Computed values

1:2 ordered perovskite Ba3MgTa2O9 / GGA-PBE / ρ 7.45 g/cm³ / formation energy ΔEcp relative to the most competing phases -52 meV atom⁻¹ / cohesive energy 6.45 eV per atom; vs experimental value: density = 7.636 g/cm³ (1:2 ordered hexagonal perovskite, theoretical density from lattice parameters)